PET-OMat-S (machine-learned potential) gives tungsten platinum nickel germanide (WPtNi2Ge2) (P4mm) a Voigt–Reuss–Hill shear modulus of 48.11 GPa, an aggregate Young's modulus Y (VRH) of 133.1 GPa, an elastic tensor component C11 of 219.4 GPa, an elastic tensor component C12 of 165.7 GPa, an elastic tensor component C13 of 167.9 GPa and an elastic tensor component C33 of 286.9 GPa. PET-OMat-S (machine-learned potential) gives Y3Co2Zn4 intermetallic (P-6) a Voigt–Reuss–Hill shear modulus of 30.26 GPa, an aggregate Young's modulus Y (VRH) of 80.09 GPa, an elastic tensor component C11 of 109.8 GPa, an elastic tensor component C12 of 55.39 GPa, an elastic tensor component C13 of 62.34 GPa and an elastic tensor component C33 of 100.2 GPa. PET-OMat-S (machine-learned potential) gives NbV4Ir intermetallic (F-43m) a Voigt–Reuss–Hill shear modulus of 69.33 GPa, an aggregate Young's modulus Y (VRH) of 186.5 GPa, an elastic tensor component C11 of 284.3 GPa, an elastic tensor component C12 of 158.1 GPa, an elastic tensor component C44 of 73.83 GPa and a Voigt-Reuss-Hill Poisson ratio ν_VRH of 0.345. MACE-MPA-0 (machine-learned potential) predicts that chromium tantalum hafnium carbide (Cr2TaHfC4) (P2/m) (remark: not the ground state) has a Voigt–Reuss–Hill shear modulus of 163.0 GPa, an aggregate Young's modulus Y (VRH) of 409.2 GPa, a Voigt-Reuss-Hill Poisson ratio ν_VRH of 0.255, a longitudinal sound velocity v_l (polycrystalline) of 6.813 km/s, a transverse acoustic velocity v_T in polycrystalline form of 3.906 km/s and an elastic-constant Debye temperature T_D of 600.9 K.